First-principles data

compound; space group; system; theory; remark; result
Nb2WMo; P4/mmm; -; PET-OMat-S (machine-learned potential); -; "elastic constant C44 41.44 GPa; Poisson's ratio (Hill average) 0.382; longitudinal speed of sound in a polycrystal 5.097 km/s; transverse speed of sound in a polycrystal 2.230 km/s; elastic Debye temperature 291.4 K"
Ti2GeO6; P42/mnm; -; rigid-ion Morse (force field); -; "shear modulus (Hill average) 141.3 GPa; Young's modulus (Hill average) 355.2 GPa; elastic constant C11 375.7 GPa; elastic constant C12 167.5 GPa; elastic constant C13 156.7 GPa; elastic constant C33 493.6 GPa"
scheelite CaWO4(101) slab; -; 9.5 Å slab; vdW-DF-C09; -; electron affinity 1.52 eV
trigonal In6N4PAs; P3m1; neutral phosphorus-on-indium antisite (site 2 of 6), 36-atom host supercell; DFT (r2SCAN); doubtful: the moment doesn't fit the electron count, so bands are partly filled on this k-mesh; "net spin moment of the cell 0.623 μB; largest spin moment on one atom 0.068 μB"